Computed values

Within PBEsol, SrYAuSeTe2 (Cmcm) is found to have a ΘD (elastic) of 206.5 K. NaZn2GaO4 (I-42m) was studied in WC, where its ΘD (elastic) equals 348.5 K. Within r2SCAN, Ta5Pt (Cmmm) is found to have a ΘD (elastic) of 263.9 K. Hf3Si3N8 (R-3m) was studied in HISS+SOC, where its ΘD (elastic) equals 552.1 K. Within PBEsol, Ag2HgGeTe2Se2 (C2) is found to have a ΘD (elastic) of 158.7 K. Within SevenNet-l3i5 (machine-learned potential), Ta2CoNi3 (R-3m) is found to have a ΘD (elastic) of 361.4 K. BaPbCu4O6 (C2/m) was studied in HSE06, where its ΘD (elastic) equals 344.4 K. In4NAs2P (R3m) was studied in PBEsol, where its ΘD (elastic) equals 246.0 K.